Simulation summary

Sn on Si's site near the interface of SiO2 on Si0.75Ge0.25(001) strained to Si, 1.1 Å into the amorphous SiO2 from interface 1, at a site bonded to 4 O; hybrid DFT (HSE06) (remark: one site in one model; this method missed its lab check); A$_{iso}$(119Sn) of the atom with the highest spin population, q = -1: -15699.7 MHz